DFT results

## K2AuI3Br2 (P-1)
hybrid DFT (HSE06) results
mean nearest-neighbour (NN) separation for bromine: 2.456 Å

## Fe2NiB (#62), (100) surface plane, thickness t = 7.9 Å
TASK results
density of electronic states g(E) within roughly 0.2 eV on either side of the Fermi level: 0.632 states/eV per atom
spin polarization around the Fermi energy: -46.11 %
largest local spin magnetic moment μ_spin: 3.175 μ_B

## YbRh6P4 (#143), substitutional selenium impurity at the phosphorus site (SeP) (9-fold site), on 1 of 12 sublattice sites
hybrid DFT (HSE06) results
energy of substitution: 2.2 eV

## NaRaIrH6 (#216), (110) surface plane, thickness t = 11.2 Å
DFT (r2SCAN) results
electron affinity χ: 1.1 eV

## ordered Mg0.5Zn0.5Ga3 (#123), substitutional aluminum impurity at the gallium site (AlGa) (next to 8 Ga, 2 Mg and 2 Zn), on 1 of 24 sublattice sites
PET-OMAD-S (machine-learned potential) results
energy of substitution: 0.0 eV

## ordered ZnS0.5Se0.5 (#8), neutral selenium vacancy (VSe) (site 1 of 4), supercell size: 32 atoms, reference: pure elements
r2SCAN+rVV10 results
remark: doubtful: it includes the strain energy of another functional's geometry
formation energy: 3.8 eV

## BiSO (#139)
DFT-PBEsol results
formation energy per atom: -0.9 eV per atom

## Cr3Si-type Nb3Rh
WC results
density of electronic states g(E) within roughly 0.4 eV on either side of the Fermi level: 0.924 states/eV per atom

## Sr5Ca (#59), substitutional barium impurity at the calcium site (BaCa), on 1 of 4 sublattice sites
DFT-PBEsol results
computed energy gap between occupied and unoccupied states: 0.000 eV

## Sn4Cd5PbSe2Te8 (Amm2)
mBEEF results
remark: doubtful: it includes the strain energy of another functional's geometry
energy of mixing ΔE_mix (reference states: Sn2Pb3SeTe4 and Sn2Cd3SeTe4, both in space group I4/mmm): 4.549 meV/atom

## Y2Pd3Pt3Si (#1)
PET-MAD-S 1.6 (machine-learned potential) results
formation energy per atom: -1.1 eV per atom

## YSc2Zn (#123), substitutional nickel impurity at the zinc site (NiZn), on 1 of 8 sublattice sites
r2SCAN+rVV10 results
density of electronic states g(E) within roughly 0.4 eV on either side of the Fermi level: 1.158 states/eV per atom

## orthorhombic LaTiO3, substitutional bismuth impurity at the titanium site (BiTi), on 1 of 8 sublattice sites
PET-MAD-S 1.6 (machine-learned potential) results
energy of substitution: 6.9 eV

## A15 Ti3Pt, substitutional silver impurity at the titanium site (AgTi), on 1 of 24 sublattice sites
OFR2 results
remark: doubtful: it includes the strain energy of another functional's geometry
energy of substitution: 0.9 eV

## FeNiAu2 (#99)
BEEF-vdW results
density of electronic states g(E) within roughly 0.4 eV on either side of the Fermi level: 0.776 states/eV per atom
spin polarization around the Fermi energy: -60.24 %
largest local spin magnetic moment μ_spin: 2.787 μ_B

## Ca2Cu4PtGe3 (#21), substitutional silicon impurity at the germanium site (SiGe) (4-fold site), on 1 of 9 sublattice sites
DFT (r2SCAN) results
energy of substitution: 0.0 eV

## Ca2SiS4 (#70), substitutional silver impurity at the calcium site (AgCa), on 1 of 8 sublattice sites
DFT (r2SCAN) results
remark: doubtful: the result may have an error that comes from the set-up or the analysis
average distance from the dopant site to its 6 nearest neighbors: 2.815 Å

## GdAg2 (I4/mmm), (101) surface, 13.7 Å film
DFT-PBEsol results
net spin moment: 2.4 Bohr magnetons per atom

## MoCoGe (Pnma)
DFT (r2SCAN) results
unit-cell parameter a: 6.124 Å
b-axis length: 3.692 Å
lattice parameter c: 7.006 Å
mass density: 9.540 g/cm^3
average nearest-neighbor distance ⟨d_NN⟩: 2.392 Å
mean separation ⟨d⟩ between cobalt and its 4 closest neighbors: 2.320 Å

## Ca3Sn2PbHg3O6Cl6 (#8)
MACE-MPA-0 (machine-learned potential) results
shear modulus (VRH average): 15.70 GPa
isotropic Young's modulus in the Voigt–Reuss–Hill (VRH) scheme: 41.54 GPa
highest Gamma-point phonon wavenumber of the calculated cell: 547.7 cm⁻¹
energy of mixing ΔE_mix (reference states: CaPbHgO2Cl2 and CaSnHgO2Cl2, both in space group Cm): -3.381 meV/atom
Poisson's ratio (Voigt–Reuss–Hill average): 0.323
longitudinal acoustic velocity (polycrystalline average): 3.308 km s⁻¹

## ordered Ba0.5Sr0.5Mg2 (#216), neutral hydrogen interstitial defect (H_i), supercell size: 24 atoms, reference: pure elements
DFT (r2SCAN) results
formation energy: -0.4 eV

## W2N3 (P63/mmc), B substituting for N (3-fold site), 1 in 24
optB88-vdW results
density of electronic states g(E) within roughly 0.4 eV on either side of the Fermi level: 0.236 states/eV per atom

## Hf6CN (#163), substitutional lead impurity at the hafnium site (PbHf), on 1 of 24 sublattice sites
DFT (r2SCAN) results
energy of substitution: 2.0 eV

## La2Pd4InAl (#164), (10-10) surface plane, thickness t = 11.7 Å
MS1 results
work function Φ: 3.2 eV

## CaTa2O6 (#12), neutral tantalum vacancy (VTa), supercell size: 36 atoms, reference: pure elements
hybrid DFT (HSE06) results
formation energy: 15.0 eV

## RuAgF6 (#163), substitutional iron impurity at the ruthenium site (FeRu), on 1 of 6 sublattice sites
r2SCAN+rVV10 results
energy of substitution: -0.6 eV

## Hf2Mo3Si4 (#14), (100) surface plane, thickness t = 12.5 Å
hybrid DFT (HSE06) results
computed E_g: 0.0 eV

## YPtAl (#62), (010) surface plane, thickness t = 6.6 Å
vdW-DF2 results
computed E_g: 0.0 eV

## SrHgO2, slab cut parallel to the (11-20) plane, ca. 12 Å thick, outermost mercury exchanged for zinc
DFT (r2SCAN) results
ionization potential: 4.6 eV

## ordered Hf0.25Zr0.75S2, substitutional tellurium impurity at the sulfur site (TeS) (next to 3 Zr) in a sheet, on 1 of 24 sublattice sites
DFT-PBEsol results
electron affinity χ: 5.3 eV

## MnCo2Ge (Fm-3m), Zn substituting for Mn, 1 in 8
PET-OMat-S (machine-learned potential) results
energy of substitution: 0.5 eV

## SrYAu2Al2 (#31)
hybrid DFT (HSE06) results
remark: doubtful: it includes the strain energy of another functional's geometry
energy of mixing ΔE_mix (reference states: SrAuAl and YAuAl, both in space group Pnma): 42.08 meV/atom